Relaxed structures from a DFT study of these cases:
- solid Ti(C6H6NO)2(OtBu)2 (C6H6NO has SMILES [O-]Cc1ccccn1); molecular crystal
- gaseous Ti(C6H6NO)2(OtBu)2 (C6H6NO has SMILES [O-]Cc1ccccn1)

They can include metastable forms, forms that only their symmetry keeps from distorting, and reference structures, such as a clean host or a free molecule. Many lattices were held, and may come from another functional.

The crystal (TiC20H30N2O4), relaxed in rev-vdW-DF2 with the lattice free:
{"group": "P2_1/c", "cell": {"a": 15.051, "b": 17.659, "c": 16.538, "beta": 100.87}, "sites": [["C", "4e", 0.0046, 0.2283, 0.7615], ["C", "4e", 0.0052, 0.225, 0.9067], ["C", "4e", 0.0072, 0.1468, 0.5699], ["C", "4e", 0.015, 0.508, 0.8937], ["C", "4e", 0.0185, 0.5555, 0.1519], ["C", "4e", 0.0348, 0.0752, 0.6172], ["C", "4e", 0.0416, 0.7369, 0.6738], ["C", "4e", 0.0881, 0.1035, 0.1616], ["C", "4e", 0.0956, 0.2032, 0.9195], ["C", "4e", 0.1004, 0.55, 0.2079], ["C", "4e", 0.1364, 0.1932, 0.8509], ["C", "4e", 0.1449, 0.0194, 0.7162], ["C", "4e", 0.1607, 0.7009, 0.4309], ["C", "4e", 0.1859, 0.1251, 0.1994], ["C", "4e", 0.1916, 0.561, 0.4343], ["C", "4e", 0.2039, 0.1161, 0.2933], ["C", "4e", 0.2207, 0.0627, 0.5108], ["C", "4e", 0.2217, 0.6368, 0.5656], ["C", "4e", 0.2226, 0.6378, 0.4731], ["C", "4e", 0.2323, 0.1666, 0.8555], ["C", "4e", 0.2354, 0.6185, 0.8413], ["C", "4e", 0.252, 0.0759, 0.1624], ["C", "4e", 0.296, 0.6602, 0.2107], ["C", "4e", 0.2965, 0.1084, 0.5641], ["C", "4e", 0.338, 0.632, 0.8583], ["C", "4e", 0.3498, 0.1524, 0.5092], ["C", "4e", 0.3593, 0.0563, 0.6231], ["C", "4e", 0.3756, 0.6196, 0.7794], ["C", "4e", 0.3857, 0.5788, 0.9262], ["C", "4e", 0.3879, 0.6892, 0.202], ["C", "4e", 0.3987, 0.513, 0.3415], ["C", "4e", 0.4143, 0.7006, 0.1264], ["C", "4e", 0.4282, 0.5007, 0.5728], ["C", "4e", 0.4349, 0.1418, 0.0429], ["C", "4e", 0.4399, 0.0576, 0.8451], ["C", "4e", 0.44, 0.2399, 0.2994], ["C", "4e", 0.4717, 0.5647, 0.6102], ["C", "4e", 0.4724, 0.2295, 0.2268], ["C", "4e", 0.4739, 0.0685, 0.0803], ["C", "4e", 0.4983, 0.2261, 0.3745], ["H", "4e", 0.0049, 0.135, 0.5033], ["H", "4e", 0.0189, 0.1088, 0.3555], ["H", "4e", 0.0272, 0.7386, 0.8026], ["H", "4e", 0.0279, 0.7326, 0.5406], ["H", "4e", 0.0398, 0.1385, 0.1875], ["H", "4e", 0.0637, 0.6606, 0.9249], ["H", "4e", 0.0751, 0.0435, 0.1739], ["H", "4e", 0.0755, 0.1125, 0.0945], ["H", "4e", 0.0788, 0.5062, 0.9377], ["H", "4e", 0.0896, 0.691, 0.4357], ["H", "4e", 0.1129, 0.7466, 0.1865], ["H", "4e", 0.1201, 0.5499, 0.4372], ["H", "4e", 0.1298, 0.5982, 0.2449], ["H", "4e", 0.134, 0.1947, 0.9819], ["H", "4e", 0.1535, 0.6237, 0.5773], ["H", "4e", 0.1593, 0.1536, 0.3208], ["H", "4e", 0.1659, 0.7039, 0.3654], ["H", "4e", 0.1715, 0.1019, 0.4748], ["H", "4e", 0.183, 0.7443, 0.9597], ["H", "4e", 0.1855, 0.0274, 0.5499], ["H", "4e", 0.1917, 0.0574, 0.3109], ["H", "4e", 0.1994, 0.5609, 0.3697], ["H", "4e", 0.2016, 0.6598, 0.7957], ["H", "4e", 0.2083, 0.0285, 0.7596], ["H", "4e", 0.2084, 0.6253, 0.8983], ["H", "4e", 0.219, 0.5611, 0.8169], ["H", "4e", 0.2327, 0.5145, 0.4666], ["H", "4e", 0.2407, 0.1114, 0.889], ["H", "4e", 0.2408, 0.0841, 0.0951], ["H", "4e", 0.2424, 0.0155, 0.1749], ["H", "4e", 0.243, 0.6924, 0.593], ["H", "4e", 0.2435, 0.6977, 0.1741], ["H", "4e", 0.2479, 0.0254, 0.468], ["H", "4e", 0.2689, 0.5937, 0.5968], ["H", "4e", 0.2747, 0.131, 0.3192], ["H", "4e", 0.2787, 0.2067, 0.8951], ["H", "4e", 0.2855, 0.6037, 0.1804], ["H", "4e", 0.3039, 0.1908, 0.4685], ["H", "4e", 0.3206, 0.0254, 0.6628], ["H", "4e", 0.3224, 0.0917, 0.1888], ["H", "4e", 0.3295, 0.5226, 0.3089], ["H", "4e", 0.3417, 0.6572, 0.73], ["H", "4e", 0.3571, 0.5854, 0.9825], ["H", "4e", 0.3601, 0.5048, 0.5361], ["H", "4e", 0.3653, 0.5605, 0.7583], ["H", "4e", 0.3667, 0.6909, 0.0686], ["H", "4e", 0.3709, 0.2393, 0.7957], ["H", "4e", 0.3777, 0.1592, 0.073], ["H", "4e", 0.3778, 0.5192, 0.9062], ["H", "4e", 0.3809, 0.1135, 0.4704], ["H", "4e", 0.3929, 0.0148, 0.5891], ["H", "4e", 0.402, 0.1057, 0.8144], ["H", "4e", 0.4039, 0.1865, 0.5463], ["H", "4e", 0.4047, 0.1322, 0.9771], ["H", "4e", 0.4117, 0.0899, 0.663], ["H", "4e", 0.4306, 0.2425, 0.167], ["H", "4e", 0.4376, 0.6196, 0.6026], ["H", "4e", 0.4486, 0.6316, 0.7905], ["H", "4e", 0.4583, 0.5922, 0.9413], ["H", "4e", 0.478, 0.2369, 0.4335], ["N", "4e", 0.092, 0.2071, 0.7738], ["N", "4e", 0.1131, 0.0805, 0.6714], ["N", "4e", 0.4406, 0.5746, 0.3783], ["N", "4e", 0.4431, 0.7046, 0.2739], ["O", "4e", 0.066, 0.2061, 0.5973], ["O", "4e", 0.2016, 0.2017, 0.1804], ["O", "4e", 0.2539, 0.1605, 0.7776], ["O", "4e", 0.2571, 0.1619, 0.6109], ["O", "4e", 0.2866, 0.6569, 0.2928], ["O", "4e", 0.3131, 0.6523, 0.463], ["O", "4e", 0.3542, 0.7077, 0.8859], ["O", "4e", 0.4983, 0.6976, 0.4492], ["Ti", "4e", 0.1794, 0.1963, 0.6753], ["Ti", "4e", 0.3775, 0.6905, 0.3863]]}

A free molecule (20 C, 30 H, 2 N, 4 O and 1 Ti atoms), relaxed in rev-vdW-DF2:
57
pbc="F F F"
H 2.285 3.392 -4.191
H -1.627 -4.116 -4.263
H 3.646 1.4 -3.469
H -3.118 -2.142 -3.797
H 0.034 3.761 -3.144
H 0.473 -4.389 -2.915
H 2.677 -0.135 -1.707
H -2.422 -0.518 -1.983
H -1.074 3.027 -0.525
H -1.929 2.318 -1.915
H 1.251 -3.557 -0.239
H 2.229 -2.788 -1.508
H -1.368 0.178 3.559
H -3.157 0.248 3.587
H -2.243 1.053 2.271
H -2.331 -3.261 2.379
H -3.219 -2.358 3.643
H -1.429 -2.358 3.626
H -3.506 -0.225 0.506
H -4.48 -1.067 1.753
H -3.557 -2.014 0.55
H 3.127 -0.288 2.215
H 4.123 1.201 2.274
H 3.512 0.577 0.711
H 1.209 3.478 1.331
H 2.396 2.782 0.188
H 2.953 3.496 1.728
H 0.708 2.288 3.52
H 2.445 2.258 3.951
H 1.507 0.735 3.89
O -1.392 0.982 -0.422
O 1.421 -1.501 -0.094
O -1.152 -1.175 1.286
O 0.92 0.857 1.321
C 1.903 2.701 -3.437
C -1.365 -3.392 -3.49
C 2.662 1.596 -3.04
C -2.195 -2.295 -3.236
C 0.655 2.908 -2.859
C -0.2 -3.545 -2.746
C 2.138 0.741 -2.078
C -1.824 -1.394 -2.245
C 0.196 2.003 -1.898
C 0.105 -2.596 -1.765
N 0.931 0.944 -1.524
N -0.696 -1.546 -1.531
C -1.125 2.118 -1.171
C 1.324 -2.644 -0.874
C -2.274 0.174 2.933
C -2.329 -2.348 2.993
C -3.547 -1.102 1.168
C 3.271 0.71 1.777
C 2.15 2.91 1.254
C 1.645 1.72 3.418
C -2.323 -1.108 2.092
C 1.995 1.543 1.935
Ti -0.01 -0.238 0.207

A free molecule (20 C, 30 H, 2 N, 4 O and 1 Ti atoms), relaxed in rev-vdW-DF2:
57
pbc="F F F"
H -0.816 4.09 4.388
H -0.759 4.608 -3.852
H 1.478 3.865 3.373
H -2.807 3.476 -2.921
H -2.66 2.61 3.545
H 1.503 3.777 -3.152
H 1.814 2.152 1.544
H -2.484 1.549 -1.316
H -2.719 -0.017 2.331
H -3.292 1.25 1.225
H 2.503 1.211 -2.258
H 2.621 2.458 -0.997
H -0.579 -3.704 -0.527
H -2.108 -4.026 -1.399
H -2.027 -2.725 -0.168
H 0.08 -2.159 -3.892
H -0.818 -3.688 -3.646
H 0.67 -3.356 -2.707
H -1.987 -0.783 -3.381
H -2.858 -1.033 -1.837
H -2.953 -2.268 -3.132
H 3.626 -1.448 2.903
H 2.207 -0.435 3.306
H 3.078 -0.179 1.762
H 0.764 -2.497 3.605
H 2.133 -3.575 3.198
H 0.604 -3.675 2.274
H 1.848 -3.302 0.095
H 3.411 -3.172 0.955
H 2.855 -1.844 -0.114
O -1.854 -0.033 0.453
O 1.738 0.671 -0.414
O -0.236 -1.228 -1.446
O 0.681 -1.23 1.295
C -0.627 3.363 3.595
C -0.665 3.772 -3.155
C 0.648 3.243 3.033
C -1.806 3.148 -2.639
C -1.651 2.546 3.13
C 0.59 3.315 -2.769
C 0.844 2.309 2.024
C -1.641 2.091 -1.753
C -1.374 1.629 2.11
C 0.672 2.245 -1.872
N -0.15 1.524 1.573
N -0.426 1.656 -1.377
C -2.386 0.673 1.522
C 1.967 1.641 -1.379
C -1.472 -3.235 -0.968
C -0.233 -2.901 -3.142
C -2.295 -1.535 -2.637
C 2.743 -0.938 2.485
C 1.3 -2.988 2.779
C 2.531 -2.608 0.608
C -1.059 -2.223 -2.044
C 1.813 -1.938 1.787
Ti 0.023 -0.129 -0.008
